- C13H11NNiO6 (space group P-1): r2SCAN+rVV10 electron mass within layers 13 m_e, electron density of states mass 9.0 m_e, effective density of conduction states at 300 K 6.7e+20 per cm³, distance to the next conduction band of its spin 0.04 eV, hole mass within layers 38 m_e, hole density of states mass 17 m_e
- FeN2F2 (space group C2/m): r2SCAN+rVV10 electron mass within layers 28 m_e, electron density of states mass 23 m_e, effective density of conduction states at 300 K 2.7e+21 per cm³, distance to the next conduction band of its spin 0.16 eV, hole density of states mass 41 m_e, effective density of valence states at 300 K 6.6e+21 per cm³
- CeIBr3 (space group C2/m): r2SCAN+rVV10 electron mass within layers 44 m_e, electron density of states mass 40 m_e, effective density of conduction states at 300 K 6.5e+21 per cm³, distance to the next conduction band 0.00 eV, hole mass 6.0 m_e, hole mass within layers 5.8 m_e
- Br2OSc2 (space group C2/m): r2SCAN+rVV10 electron mass within layers 2.7 m_e, electron density of states mass 2.9 m_e, effective density of conduction states at 300 K 1.2e+20 per cm³, distance to the next conduction band of its spin 0.03 eV, distance to the conduction bottom of the other spin 0.08 eV, hole mass 2.3 m_e
- Hg5Re2O10 (space group P21/c): r2SCAN+rVV10 electron mass within layers 0.31 m_e, electron density of states mass 0.45 m_e, effective density of conduction states at 300 K 7.6e+18 per cm³, distance to the next conduction band 1.25 eV, hole mass 3.1 m_e, hole mass within layers 3.4 m_e
- Sn(SO4)2·2H2O (space group P21/c): r2SCAN+rVV10 electron mass within layers 0.85 m_e, electron density of states mass 0.84 m_e, effective density of conduction states at 300 K 1.9e+19 per cm³, distance to the next conduction band 0.75 eV, hole mass 7.4 m_e, hole mass within layers 6.0 m_e
- ZnPaBr6 (space group C2/m): r2SCAN+rVV10 electron mass within layers 1.4 m_e, electron density of states mass 1.9 m_e, effective density of conduction states at 300 K 6.8e+19 per cm³, distance to the next conduction band of its spin 0.22 eV, distance to the conduction bottom of the other spin 0.39 eV, hole density of states mass 22 m_e
- BeBr4Ge (space group Cmcm): r2SCAN+rVV10 electron mass within layers 0.41 m_e, electron density of states mass 1.9 m_e, effective density of conduction states at 300 K 6.8e+19 per cm³, distance to the next conduction band 0.06 eV, hole mass 0.88 m_e, hole mass within layers 0.61 m_e
- BrIMg (space group C2/m): r2SCAN+rVV10 electron mass within layers 0.28 m_e, electron density of states mass 0.32 m_e, effective density of conduction states at 300 K 4.5e+18 per cm³, distance to the next conduction band 0.16 eV, hole mass 0.99 m_e, hole mass within layers 0.67 m_e
- Cl7TeTl3 (space group Cm): r2SCAN+rVV10 electron mass within layers 0.37 m_e, electron density of states mass 0.72 m_e, effective density of conduction states at 300 K 1.5e+19 per cm³, distance to the next conduction band 0.59 eV, hole mass 1.4 m_e, hole mass within layers 1.0 m_e
- CdCl4Sn (space group P2/m): r2SCAN+rVV10 electron mass within layers 0.50 m_e, electron density of states mass 1.3 m_e, effective density of conduction states at 300 K 3.9e+19 per cm³, distance to the next conduction band 0.25 eV, hole mass 2.0 m_e, hole mass within layers 1.5 m_e
- F12Sb2Sr (space group P-1): r2SCAN+rVV10 electron mass within layers 0.78 m_e, electron density of states mass 0.76 m_e, effective density of conduction states at 300 K 1.6e+19 per cm³, distance to the next conduction band 0.97 eV, hole mass 19 m_e, hole mass within layers 14 m_e